First-principles data

Calculations on the fragmentation of surface-bound Mo(NH2)(HF)F3 into surface-bound Mo(NH2)F3 and HF on the (001) face of beta-Mo2N terminated by molybdenum and nitrogen with harmonic transition-state theory on optB88-vdW//rev-vdW-DF2 (remark: the same calculation in rev-vdW-DF2 missed its lab check on barriers; a lower minimum than the products' lies just after the saddle) yield a log10 of the reverse rate constant in s⁻¹ at 300 °C, per site at unit coverages of 10.5.
Calculations on the reaction NH3* + F* → NH2* + HF* on Mo(321) precovered with 7.2 F per nm² (1.11 nm² cell) with harmonic transition-state theory on RPBE//rev-vdW-DF2 (remark: an adsorbed state may be short-lived) yield a log10 of the reverse rate constant in s⁻¹ at 300 °C, per site at unit coverages of 9.6.
Calculations on the reaction RuO3* → RuO2* + O* on Ru(0001) precovered with 3.9 C per nm² (1.02 nm² cell) with harmonic transition-state theory on r²SCAN+rVV10//rev-vdW-DF2 (remark: the same calculation in rev-vdW-DF2 missed its lab check on clean surfaces' barriers; the layer rearranges into a higher form than its reference, and a lower one may exist; the search may have missed a lower arrangement of the layer) yield a log10 of the reverse rate constant in s⁻¹ at 300 °C, per site at unit coverages of 5.8.
Calculations on the reaction SiI3OC(CH3)(CHC(CH3)(O))* → SiI2OC(CH3)(CHC(CH3)(O))* + I* on Si-terminated PtSi(011) (axes b < a < c) with harmonic transition-state theory on rev-vdW-DF2 (remark: this method missed its lab check on barriers; the barrier may be too low, as DFT didn't follow the whole path) yield a log10 of the reverse rate constant in s⁻¹ at 300 °C, per site at unit coverages of -1.1 and a log10 γ at 300 °C, γ = reaction probability per gas-surface collision of 0.0.
Calculations on CCHC* dissociation into CHC* and C* on Rh(111) with 13.9 preadsorbed O atoms per nm² (in-plane cell area 1.01 nm²) with harmonic transition-state theory on rev-vdW-DF2 (remark: this method missed its lab check on clean surfaces' barriers; an adsorbed atom has sunk below the surface; the saddle has no imaginary mode on a rigid slab; the surface itself rearranges; the layer rearranges into a higher form than its reference, and a lower one may exist; the barrier may be too low, as DFT didn't follow the whole path) yield a log10 of the reverse rate constant in s⁻¹ at 300 °C, per site at unit coverages of -7.8.
Calculations on Cl loss from SiH3Cl* to form SiH3* and Cl* on the Si-terminated (112) facet of tetragonal-phase MoSi2 already carrying 16.9 Si adatoms per nm² (in-plane cell area 1.24 nm²) with harmonic transition-state theory on RPBE//rev-vdW-DF2 (remark: the surface itself rearranges; the layer rearranges into a lower form than its reference; the layer has a lower arrangement that the search missed; counts from the reactant's rearranged layer) yield a log10 of the reverse rate constant in s⁻¹ at 300 °C, per site at unit coverages of -7.9.
With harmonic transition-state theory on optB88-vdW//rev-vdW-DF2, we obtain for CH3CH(CH3)NCHCHNH(a) → CH3CH(CH3)NCHCHN(a) + H(a) on NiSi(111)-Ni/Si (remark: the same calculation in rev-vdW-DF2 missed its lab check on barriers) a log10 of the reverse rate constant in s⁻¹ at 300 °C, per site at unit coverages of 2.9 and a log10 γ at 300 °C, γ = reaction probability per gas-surface collision of 0.0.
Calculations on the reaction OSiO* → SiO* + O* on Al-terminated Al3Ti(110) with harmonic transition-state theory on optB88-vdW//rev-vdW-DF2 (remark: the same calculation in rev-vdW-DF2 missed its lab check on barriers) yield a log10 of the reverse rate constant in s⁻¹ at 300 °C, per site at unit coverages of 8.6.
Calculations on CCHCHCHCHC* → CHCHCHC* + CHC* on Si-terminated C54-TiSi2(111) with harmonic transition-state theory on RPBE//rev-vdW-DF2 (remark: the surface itself rearranges; the barrier may be far too high, as the path may not begin at the reactant's lowest pose) yield a log10 of the reverse rate constant in s⁻¹ at 300 °C, per site at unit coverages of 8.0.
With harmonic transition-state theory on r²SCAN+rVV10//rev-vdW-DF2, we obtain for the reaction Si3H8* → SiH3SiH2SiH2* + H* on Sc/Si-terminated ScSi(010) (axes c < a < b) (remark: the same calculation in rev-vdW-DF2 missed its lab check on barriers; the program warned about an electronic state; it probably has a faster way to split) a log10 of the reverse rate constant in s⁻¹ at 300 °C, per site at unit coverages of 8.9.
Calculations on the Ta(NH2)Br4*-to-Ta(HBr)(NH)Br3* step on an ε-TaN(10-11) slab terminated by N atoms with harmonic transition-state theory on r²SCAN+rVV10//rev-vdW-DF2 (remark: the same calculation in rev-vdW-DF2 missed its lab check on barriers; only an estimate, as no saddle converged; a reactant or product has no intact minimum) yield a log10(k_−1/s⁻¹), reverse step, T = 300 °C of 8.8.
With harmonic transition-state theory on r²SCAN+rVV10//rev-vdW-DF2, we obtain for the elementary step SiBrCl3* + * → SiCl3* + Br* on Mo3Si(110) with Si termination (remark: the same calculation in rev-vdW-DF2 missed its lab check on barriers; DFT didn't follow the whole path) a log10 of the reverse rate constant in s⁻¹ at 300 °C, per site at unit coverages of -0.7 and a log10 γ at 300 °C, γ = reaction probability per gas-surface collision of -2.1.
With harmonic transition-state theory on r²SCAN+rVV10//rev-vdW-DF2, we obtain for Ir(C2H5)Cl2* → IrCl2* + C2H5* on Ir(111) (remark: the same calculation in rev-vdW-DF2 missed its lab check on barriers; a bond is so stretched that an adsorbate may be little more than its pieces; only an estimate, as no saddle converged) a log10 of the reverse rate constant in s⁻¹ at 300 °C, per site at unit coverages of 6.6.
Calculations on the dissociation step *Ti(NH3)Br3 → *TiBr3 + *NH3 on the (100) facet of TiN terminated by both N and Ti with harmonic transition-state theory on r²SCAN+rVV10//rev-vdW-DF2 (remark: the same calculation in rev-vdW-DF2 missed its lab check on barriers; a lower minimum than the products' lies just after the saddle) yield a log10 of the reverse rate constant in s⁻¹ at 300 °C, per site at unit coverages of 7.4.
With harmonic transition-state theory on optB88-vdW//rev-vdW-DF2, we obtain for Co(CO)(NO)* → Co(CO)* + NO* on Co(0001) (remark: the same calculation in rev-vdW-DF2 missed its lab check on barriers) a log10 of the reverse rate constant in s⁻¹ at 300 °C, per site at unit coverages of 11.2.
With harmonic transition-state theory on optB88-vdW//rev-vdW-DF2, we obtain for the formation of Al* and I* from AlI* on an Al3Ta(110) slab with Al termination (remark: the same calculation in rev-vdW-DF2 missed its lab check on barriers; the saddle has no imaginary mode on a rigid slab) a log10 of the reverse rate constant in s⁻¹ at 300 °C, per site at unit coverages of 8.4 and a log10 γ at 300 °C, γ = reaction probability per gas-surface collision of 0.0.
With harmonic transition-state theory on optB88-vdW//rev-vdW-DF2, we obtain for AlClI(a) → AlI(a) + Cl(a) on RhAl(110)-Al/Rh (remark: the same calculation in rev-vdW-DF2 missed its lab check on barriers; a lower path, on which other bonds change too, may exist) a log10 of the reverse rate constant in s⁻¹ at 300 °C, per site at unit coverages of 9.1.
With harmonic transition-state theory on rev-vdW-DF2, we obtain for SiH2OH(a) → SiHOH(a) + H(a) on the W(110) facet (remark: this method missed its lab check on barriers) a log10 of the reverse rate constant in s⁻¹ at 300 °C, per site at unit coverages of 9.1.
Calculations on copper–ligand bond scission Cu(CH3N(CH3)CH2C(CH3)O)* → Cu* + CH3N(CH3)CH2C(CH3)O* on Al-terminated θ-CuAl2(001) with harmonic transition-state theory on rev-vdW-DF2 (remark: this method missed its lab check on barriers; the surface itself rearranges; the saddle has no imaginary mode on a rigid slab) yield a log10 of the reverse rate constant in s⁻¹ at 300 °C, per site at unit coverages of 6.9.
With harmonic transition-state theory on r²SCAN+rVV10//rev-vdW-DF2, we obtain for the reaction BO* → B* + O* on Si-terminated TaSi2(10-12) (remark: the same calculation in rev-vdW-DF2 missed its lab check on barriers; the surface itself rearranges) a log10 of the reverse rate constant in s⁻¹ at 300 °C, per site at unit coverages of 0.2.
Calculations on the reaction WOCl4* + SiI3* → WOCl3* + SiClI3* on Si-terminated tetragonal WSi2(112) with harmonic transition-state theory on r²SCAN+rVV10//rev-vdW-DF2 (remark: the same calculation in rev-vdW-DF2 missed its lab check on barriers; the surface itself rearranges; an adsorbate has partly split; close to its periodic image, so may depend on the cell's size; the barrier may be far too high, as the path may not begin at the reactant's lowest pose; only an estimate, as no saddle converged; further bonds break past the saddle) yield a log10 of the reverse rate constant in s⁻¹ at 300 °C, per site at unit coverages of 5.5.
With harmonic transition-state theory on r²SCAN+rVV10//rev-vdW-DF2, we obtain for the reaction Co(acac)2* + H* → Co(acac)* + Hacac* on Co/Si-terminated CoSi(100) (Hacac: acetylacetone (enol), acac: acetylacetonate) (remark: the same calculation in rev-vdW-DF2 missed its lab check on barriers; the energy of spin polarization is rev-vdW-DF2's; DFT didn't follow the whole path; the slab's lower magnetic state isn't used) a log10 of the reverse rate constant in s⁻¹ at 300 °C, per site at unit coverages of 0.8.
Calculations on the reaction Al(C2H5)2(Cp)* → Al(C2H5)(Cp)* + C2H5* on Al/Sc-terminated Al3Sc(111) with harmonic transition-state theory on RPBE//rev-vdW-DF2 yield a log10 of the reverse rate constant in s⁻¹ at 300 °C, per site at unit coverages of 6.7 and a log10 γ at 300 °C, γ = reaction probability per gas-surface collision of -11.8.
With harmonic transition-state theory on rev-vdW-DF2, we obtain for the reaction NiCp(NO)* → Ni(cyclo[CCHCHCHCH])(NO)* + H* on Ni(111) (remark: this method missed its lab check on barriers; a ligand is bound by another atom than usual) a log10 of the reverse rate constant in s⁻¹ at 300 °C, per site at unit coverages of 1.9.
Calculations on the Si3H8* + F* -> SiH3SiH2SiH2* + HF* step on the Ru/Si-terminated CsCl-type RuSi(110) slab with harmonic transition-state theory on rev-vdW-DF2 (remark: this method missed its lab check on barriers; an adsorbate has partly split) yield a log10 of the reverse rate constant in s⁻¹ at 300 °C, per site at unit coverages of 8.5.
With harmonic transition-state theory on optB88-vdW//rev-vdW-DF2, we obtain for SiH3OC(CH3)(CHC(CH3)(O))* → SiH2OC(CH3)(CHC(CH3)(O))* + H* on Co/Si-terminated CoSi2(110) (remark: the same calculation in rev-vdW-DF2 missed its lab check on barriers; it probably has a faster way to split) a log10 of the reverse rate constant in s⁻¹ at 300 °C, per site at unit coverages of 4.5 and a log10 γ at 300 °C, γ = reaction probability per gas-surface collision of 0.0.
With harmonic transition-state theory on optB88-vdW//rev-vdW-DF2, we obtain for the surface reaction SiClN(CH3)2(a) → N(CH3)2(a) + SiCl(a) on Si-terminated MnP-structured RhSi(011) (axes b < a < c) (remark: the same calculation in rev-vdW-DF2 missed its lab check on barriers; a lower minimum than the products' lies just after the saddle) a log10 of the reverse rate constant in s⁻¹ at 300 °C, per site at unit coverages of 11.4.
With harmonic transition-state theory on rev-vdW-DF2, we obtain for the reaction star-C4* → CCC* + C* on Ni-terminated δ-Ni2Si(100) (axes b < a < c) (star-C4: three bare carbon atoms around a fourth) (remark: this method missed its lab check on barriers) a log10 of the reverse rate constant in s⁻¹ at 300 °C, per site at unit coverages of 4.5.